Computed values

- La2RhAg [R-3m]: r2SCAN meta-GGA unscreened intraband plasma energy 3.17 eV, smallest principal Drude plasma energy ħω_p 2.97 eV, energy of the lowest plasmon mode 10.64 eV, −Re(ε)/Im(ε) at a wavelength of 633 nm 0.20, solar absorptance α_s (opaque) 43 %, luminous transmittance of a 10 nm thick film 30 %
- Mg3Ni2 [R-3]: r2SCAN meta-GGA unscreened intraband plasma energy 3.97 eV, smallest principal Drude plasma energy ħω_p 3.75 eV, energy of the lowest plasmon mode 11.82 eV, −Re(ε)/Im(ε) at a wavelength of 633 nm 0.40, solar absorptance α_s (opaque) 34 %, luminous transmittance of a 10 nm thick film 26 %
- Ta5Nb2W5 [C2/m]: r2SCAN meta-GGA unscreened intraband plasma energy 6.08 eV, smallest principal Drude plasma energy ħω_p 5.80 eV, energy of the lowest plasmon mode 23.65 eV, −Re(ε)/Im(ε) at a wavelength of 633 nm 0.05, solar absorptance α_s (opaque) 35 %, luminous transmittance of a 10 nm thick film 21 %
- Ca2Co12P7 [P-6]: r2SCAN meta-GGA unscreened intraband plasma energy 1.40 eV, smallest principal Drude plasma energy ħω_p 0.92 eV, energy of the lowest plasmon mode 20.51 eV, solar absorptance α_s (opaque) 45 %, luminous transmittance of a 10 nm thick film 23 %, hyperbolic spectral bandwidth Δ(ħω) 0.00 eV
- LaPd2PtSi [I4mm]: r2SCAN meta-GGA unscreened intraband plasma energy 3.94 eV, smallest principal Drude plasma energy ħω_p 3.53 eV, solar absorptance α_s (opaque) 42 %, luminous transmittance of a 10 nm thick film 27 %, mean interband ε″ (800–2500 nm) 36
- BaPtIn2 [Cmcm]: r2SCAN meta-GGA unscreened intraband plasma energy 3.78 eV, smallest principal Drude plasma energy ħω_p 3.48 eV, energy of the lowest plasmon mode 10.33 eV, −Re(ε)/Im(ε) at a wavelength of 633 nm 0.18, solar absorptance α_s (opaque) 43 %, luminous transmittance of a 10 nm thick film 30 %
- Hf4IrPt3 [Pmm2]: r2SCAN meta-GGA unscreened intraband plasma energy 3.77 eV, smallest principal Drude plasma energy ħω_p 3.33 eV, energy of the lowest plasmon mode 14.11 eV, −Re(ε)/Im(ε) at a wavelength of 633 nm 0.01, solar absorptance α_s (opaque) 43 %, luminous transmittance of a 10 nm thick film 29 %
- Pd4SnTe [Cmcm]: r2SCAN meta-GGA unscreened intraband plasma energy 3.43 eV, smallest principal Drude plasma energy ħω_p 3.23 eV, energy of the lowest plasmon mode 12.92 eV, −Re(ε)/Im(ε) at a wavelength of 633 nm 0.40, solar absorptance α_s (opaque) 38 %, luminous transmittance of a 10 nm thick film 31 %